In2AlP2As(11-20) (P3m1), slab thickness = 4.2 Å
functional: r2SCAN+D3(BJ)
electron affinity: 3.57 eV

orthorhombic KCNS
functional: r2SCAN meta-GGA
calculated maximum gap around the Fermi energy: 4.509 eV
calculated HOMO-LUMO gap: 4.509 eV

FeSi-type CoSi, Bi incorporated on the Si sublattice, site fraction 1/16
functional: MS2
remark: doubtful: it includes the strain energy of another functional's geometry
energy of substitution: 4.08 eV

LiAg3I4 (P-43m), Pd substituting for Li, 1 in 4
functional: DFT (PBEsol)
largest atomic spin magnetic moment: 0.438 Bohr magnetons

ZnCr2O4 (I4_1/amd), neutral O-site vacancy, 28-atom supercell, elemental reference states
functional: r2SCAN meta-GGA
E_form: 5.28 eV

Sn2Ge5Si5 (Pm), Sb incorporated on the Si sublattice (site 3 of 5), site fraction 1/10
functional: RPBE
remark: doubtful: it includes the strain energy of another functional's geometry
energy of substitution: 0.50 eV

Pt3SSe5 (P3m1), In incorporated on the Pt sublattice (site 2 of 3), site fraction 1/12
functional: rev-vdW-DF2
electronic density of states near the Fermi level (within about 0.4 eV): 0.228 states/eV per atom

CsZr2As2(100) (I4/mmm), slab thickness = 6.8 Å
functional: DFT (PBEsol)
electronic density of states near the Fermi level (within about 0.2 eV): 0.666 states/eV per atom

Ni2GeSi(010) (P2_1/m), slab thickness = 3.4 Å
functional: DFT (PBE)
average nearest-neighbour interatomic distance: 2.245 Å
height difference between the highest and lowest nuclei in the film: 2.930 Å
shortest interatomic contact: 2.208 Å

LiCoF4(010) (P2_1/c), slab thickness = 9.6 Å
functional: WC
remark: not the ground state
ionization potential: 7.56 eV

zinc-blende GaP, neutral native Ga interstitial, P-rich case, periodic cell with 32 atoms
functional: LAK
remark: doubtful: it includes the strain energy of another functional's geometry
E_form: 6.19 eV

Os2P2NCl(010) (Pc), slab thickness = 5.6 Å
functional: SevenNet-l3i5+D3(BJ) (machine-learned potential)
surface energy σ: 0.38 J/m²